compound, symmetry, system, theory, remark, result
BiIrSe, "P2₁3, cubic", "Bi vacancy, in the growth limit that most favours this defect", r²SCAN with HSE06 band edges, -, "E_f(q = +3, EF = E_VBM) 3.24 eV; E_f(q = +2, EF = E_VBM) 3.08 eV; E_f(q = +1, EF = E_VBM) 3.02 eV; E_f(q = 0, EF = E_VBM) 3.61 eV; E_f(q = -1, EF = E_VBM) 4.56 eV"
CuSbSr, "P6₃/mmc, hexagonal", "La atom occupying a Sr lattice site, in the growth limit that most favours this defect", r²SCAN+rVV10 with HSE06 band edges, -, "E_f(q = +1, EF = E_VBM) 0.58 eV"
AgAuCl₄, "C2/c, monoclinic", "Au-on-Ag antisite, at the chemical potentials of the host's decomposition phases", r²SCAN+rVV10 with HSE06 band edges, -, "E_f(q = +1, EF = E_VBM) 0.13 eV; E_f(q = 0, EF = E_VBM) 0.63 eV; E_f(q = -1, EF = E_VBM) 2.74 eV"
tetragonal O₃SrTi, -, "F atom occupying an O lattice site, 8h site at (0.23, 0.73, 0), under the most favorable growth conditions for the defect", r²SCAN with HSE06 band edges, "further charges may be stable; By its imaginary polar vibration the perfect crystal would distort at 0 K, and these numbers are for the undistorted form", "E_f(q = +1, EF = E_VBM) -3.24 eV; E_f(q = 0, EF = E_VBM) 0.15 eV"